r2SCAN ΔSCF on r2SCAN+rVV10 geometries predicts that an N atom (in C6H16HfN2; bonded to 2 C and Hf; one of 2 alike) of the adsorbed product of the step N-H* + N-Hf(NEtMe)3* → (N)2Hf(NEtMe)2* + HNEtMe (earlier: Hf(NEtMe)4 binds at N-H and loses NEtMe as HNEtMe) on β-Si3N4(0001) with 6.0 NH2 and 6.0 NH per nm² (coverage 0.67 per nm²) (remark: not checked against measurements; the product may have lower forms) has a core-level N 1s binding-energy shift (relative to N bonded to 2 C and Hf in gaseous Hf(NEtMe)4) of -1.29 eV, an initial-state part of the N 1s shift (relative to N bonded to 2 C and Hf in gaseous Hf(NEtMe)4) of -0.51 eV and a final-state (screening) part of the N 1s shift (relative to N bonded to 2 C and Hf in gaseous Hf(NEtMe)4) of -0.78 eV.
one-shot HSE06 on r2SCAN+rVV10 orbitals and geometries gives a slab model of the tetragonal Hf0.5Zr0.5O2 (100) surface (P42/nmc, free-standing, 4 cation layers) (indexed on a 3.6 × 3.6 × 5.2 Å cell, Hf and Zr in alternate planes, bare) (remark: not checked against measurements) an energy of the crystal that it was cut from relative to the bulk monoclinic (P21/c) phase of 125.5 meV per cation.
rev-vdW-DF2//r2SCAN+rVV10 predicts that the reaction GaCl(g) → GaCl* (adsorption of a growth species) on bare AlN(10-10) (1.23 nm² cell) (remark: not checked against measurements) has an adsorption energy (negative if bound) of -2.41 eV.
PW6B95-D3(BJ)//ωB97X-D3(BJ) predicts that PtCl2(CO)2 + SiF2 → Pt(SiClF2)Cl(CO)2 (insertion, gas phase) (remark: the same calculation in ωB97M-V missed its lab check on transition metals' reaction enthalpies) has a reaction enthalpy at 298 K of -260.6 kJ/mol.
HSE06 on r2SCAN geometries predicts that an O atom (bonded to 1 Ga and 3 Zn at 1.84 to 2.03 Å) in a-GaZnO (Ga:Zn = 1:1) (defect-free, quenched sample 1) (remark: such values missed their lab check; a learned potential made the glass) has a quadrupole coupling C_Q of ¹⁷O of 1.89 MHz.
B3LYP-D4/C-PCM predicts that the 1st TS for Ga-P cleavage with HF2⁻(aq) as the etching species and the Ga(OH)2(H2O)-PH2 cluster standing in for GaP (3 further explicit waters, etchant at 1 mol/L, a path on which the metal first binds the new group; at this point: Ga-F forms and H transfer) has a Ga-P distance (bond to the leaving group) of 2.327 Å, a magnitude of the imaginary frequency of 128 cm-1, a Ga-F distance (forming bond) of 2.531 Å and an angle between the forming bond and the bond to the leaving group of 86 degrees.
PBEsol ΔSCF on r2SCAN+rVV10 geometries predicts that a surface Al atom (bonded to 3 O, and to O of the adsorbate; 0.5 Å above the adsorbate-free surface's top heavy atom) beside intact adsorbed CO2 on bare α-Al2O3(0001) (coverage 0.73 per nm²) (remark: its calibration, in a metal, may not carry over) has a core-level Al 2p3/2 binding energy (from the vacuum level of the adsorbate-free surface, calibrated to one measured line) of 79.48 eV.
r2SCAN gives magnesium in place of an copper atom in amorphous Cu50Ta50 (mean over sites) (remark: not checked against measurements; a learned potential made the glass; only 2 sites gave a value; sites were chosen for an easy hop of the host's atom) a binding energy to a neighbouring Cu vacancy (positive if they attract) of 0.26 eV.